First-principles data

formula; case; theory; remark; calculated mean energy of the majority-spin In p level in the gap (above the valence band edge) [eV]; calculated bottom of the majority-spin In p level in the gap (above the valence band edge) [eV]; calculated top of the majority-spin In p level in the gap (above the valence band edge) [eV]; occupation of the in-gap majority-spin In p state [%]; share on In of the majority-spin In p level in the gap [%]
cubic SiC (3C, F-43m) with 3.12% of the carbon atoms replaced by indium (1.5×10²¹ cm⁻³); non-SOC calculation, ordered array of neutral impurities, host at its undoped r2SCAN lattice constants; LAK on r²SCAN geometries; not checked against measurements; 1.59; 1.24; 1.87; 100; 32